Simulation summary

* elementary step AlH2(CH2CHCH2)* → AlH2* + CH2CHCH2* on CoAl(110) with mixed Al/Co termination: harmonic transition-state theory on optB88-vdW//rev-vdW-DF2 (remark: the same calculation in rev-vdW-DF2 missed its lab check on barriers) decadic logarithm of the forward rate coefficient in s⁻¹ at 200 °C 4.5, decadic logarithm of the forward rate coefficient in s⁻¹ at 300 °C 5.6, decadic logarithm of the forward rate coefficient in s⁻¹ at 400 °C 6.3, log10 of the reverse rate coefficient in s⁻¹ per surface site at 300 °C, for unit coverages of the reacting species 5.6, log10 of the reactive sticking coefficient at 300 °C 0.0
* aniline adsorbed on bare monoclinic WO3(001), molecular adsorption, coverage 0.92 nm⁻²: r²SCAN+rVV10 net charge of the adsorbed species by Bader partitioning 0.15 e, E_vac(after adsorption) − E_vac(before adsorption) -0.64 eV
* (0001)-oriented β-Si3N4 surface exposing 6.0 Si-H sites/nm² and 6.0 NH sites/nm², reaction Si-H* + HfCl4 → Si-Cl* + HfHCl3, 1.50 nm² supercell: ωB97M-V//r²SCAN+rVV10 (remark: not checked against measurements) final-state energy with products adsorbed, relative to reactants at infinite separation 0.09 eV, ΔE, separated reactants → separated products 0.92 eV, byproduct desorption energy, E_des 0.83 eV
* Cu2O(100) with 5.6 bridging OH per nm² (a model of copper's native oxide), MoOF4 adsorbed, 1.43 nm² cell, gas at 10 Pa: transition-state theory on HSE06-D3(BJ)//r²SCAN+rVV10 (remark: not checked against measurements; an electron probably moves on adsorption) log10 of the equilibrium fractional coverage by the intact molecule at 250 °C, ignoring reactions -0.1
* vapor-phase H2 addition to MoO2F2 producing MoH(O)(OH)F2: CCSD(T)//ωB97X-D3(BJ) (remark: not checked against measurements; its basis overbinds saddles with such heavy atoms, so the barrier is probably too low) H(TS) − H(separated reactants) at 298 K on the singlet (S = 0) surface 162.9 kJ/mol
* Si(100)-2×1 surface saturated with H–Si–Si–OH dimers, all oriented the same way within a row, surface Si atom (bonded to O and 2 Si, and to F of the adsorbate; 1.5 Å below the adsorbate-free surface's top heavy atom) beside reacted hexafluorobutadiene (split into C4F5 (on Si) and F (on Si)), coverage = 0.85/nm2: PBEsol ΔSCF on r²SCAN+rVV10 geometries (remark: its lab check passed, but had no case like this; other products may be lower) Si 2p3/2 BE (vs. E_vac of the adsorbate-free surface, one-point calibration to experiment) 105.47 eV, silicon 2p3/2 core-electron binding energy shift (ΔCEBE) from the same level in the substrate 1.76 eV
* clean W(110), reaction HfCl4 → HfCl3* + Cl* at a full inhibitor layer of trimethylamine (bound by NMe3 → C3H8N* + ½ H2; 3.4 per nm²), less one molecule per cell,, 10 Pa gas pressure, 1.48 nm² cell: transition-state theory on r²SCAN+rVV10 (remark: not checked against measurements; the inhibitors move aside, over an unknown barrier; with estimated vibrations) base-10 logarithm of the reverse rate coefficient in s⁻¹ at 250 °C 11.9, base-10 logarithm of the per-site forward rate in s⁻¹ at 250 °C, assuming no reverse reaction 4.1
* cubic BN, point defect Sb_B, zero net charge: PBEsol (partly with r²SCAN force constants) + T-matrix (remark: not checked against measurements; from a small supercell, whose images affect the defect strongly) phonon frequency at the scattering resonance 5.4 THz
* cubic Mo3Si [Pm-3n, No. 223], antisite disorder, chemical long-range order 0.50 on a scale from 0 for random to 1 for ordered: PBEsol root mean square deviation (RMSD) of atomic positions from the lattice sites 0.11 Å, largest principal strain against the perfect crystal at equal volume (in any cell, uncertain by up to 2 points) 0.5 %
* Hf(NMe2)4 on the clean Ru(0001) surface, molecular adsorption, coverage 0.99 nm⁻²: r²SCAN+rVV10 shortest interfacial Hf-Ru bond, adsorbate Hf to substrate Ru 2.85 Å, shortest interfacial N-Ru bond, adsorbate N to substrate Ru 2.22 Å, largest Hf-N bond length change, adsorbed minus free molecule 0.109 Å, largest C-N bond length change, adsorbed minus free molecule 0.021 Å, largest C-H bond length change, adsorbed minus free molecule 0.018 Å
* MgO, point defect Y_Mg, minimum-energy configuration at every charge state: r²SCAN (remark: not checked against measurements) isotropic elastic dipole in charge state +1 with the Fermi level at the VBM (positive for lattice expansion) 13.5 eV
* low-density a-InGaZnO4 model with ρ = 4.75 g·cm⁻³, O atom (neighbours Ga at 1.92 Å (which has 3 O), Zn at 2.09 Å (4 O), In at 2.22 Å (4 O), In at 2.25 Å (5 O); 2.49 Å from the defect) at an O vacancy holding one H (charge +1; as H on metal; the missing O was bonded to 2 In and 1 Ga; nearest metals Ga at 1.7 Å, In at 2.0 Å, In at 2.4 Å, Ga at 3.3 Å and Zn at 3.8 Å): r²SCAN ΔSCF (remark: not checked against measurements; a learned potential made the glass; without the cell's charged background, about 0.2 eV higher per unit of positive charge) core-electron binding energy shift ΔCEBE of O 1s from the O mean in the defect-free film 0.57 eV